DFT results

We ran MS2 on Ba3Sr in Fm-3m and found that its DOS within ~0.2 eV of EF is 1.523 states/eV per atom and its average vF is 2.464 10⁵ m/s.